Computed values

| Compound | Space group | Theory | Remark | net magnetization [Bohr magnetons per atom] |
|---|---|---|---|---|
| CrCl2 | Pnnm | r2SCAN+D4 | in its own antiferromagnetic order | 0.00 |
| Al$_{2}$Fe$_{3}$O$_{12}$Si$_{3}$ | Ia$\bar{3}$d, #230 | PBE0 | - | 0.20 |